Formula  Case  Theory  Remark  Electron affinity [eV]
Sb2Te3  sheet, -1.5% biaxial strain in its plane  r²SCAN  -  3.8
WSSe  two-dimensional structure, both in-plane lattice constants changed by -0.8%  PBEsol  doubtful  4.0
MoSTe  sheet  PBEsol  doubtful  3.3
GeCrTe3  sheet, +1.2% biaxial strain in its plane  HSE06  -  4.4